DFT results

compound	case	functional	remark	shortest adsorbate-surface N(ads)···H(surf) contact (non-bonded) [Å]	maximum change in N–H bond length upon adsorption [Å]
NH2 adsorbed on diamond(111), with one H on each top C atom	coverage 1.14 per nm², intact	r2SCAN+rVV10	at best metastable, as a reacted form is lower in r2SCAN+rVV10	2.08	0.001